Formula  System  Theory  Remark  Lower estimate of log10 of the relative uptake rate, W(110) vs. SiO2, at T = 150 °C  Lower estimate of log10 of the relative uptake rate, W(110) vs. SiO2, at T = 250 °C  Lower estimate of log10 of the relative uptake rate, W(110) vs. SiO2, at T = 350 °C  Upper bound of log_10(r_W(110)/r_SiO2), r = uptake rate, at 150 °C  Upper bound of log_10(r_W(110)/r_SiO2), r = uptake rate, at 250 °C  Upper bound of log_10(r_W(110)/r_SiO2), r = uptake rate, at 350 °C
pair of bare W(110) and, as its reference, amorphous SiO2 with 4.1 OH/nm²  initial uptake of bis(cyclopentadienyl)dimethylhafnium after the inhibitor bis(dimethylamino)dimethylsilane (100 Pa; a full layer wherever it stays), partial pressure of the precursor: 10 Pa  transition-state theory on optB88-vdW//r2SCAN+rVV10 (no better than guessing on published processes)  r2SCAN+rVV10 missed its lab check on sticking probabilities; first steps on ideal surfaces, not a film's selectivity; one patch of a glass that a learned potential made; the limits are for a further step that takes 1 s or no time; the slab has a lower form; this approach missed its lab check on selectivity; uptake on SiO2 is rough; uptake on W(110) is rough  -15.1  -14.8  -14.7  -8.7  -7.3  -6.4